First-principles data

Calculations on silicon-site gallium in 4H-SiC (4H structure, defect charge 0, electron spin 1/2, hexagonal silicon lattice position, roughly C1 symmetry) with hybrid DFT (HSE06) yield a N↑ − N↓ summed over all C atoms of 0.94 electrons, a N↑ − N↓ summed over all Ga atoms of 0.03 electrons and a N↑ − N↓ summed over all Si atoms of 0.03 electrons.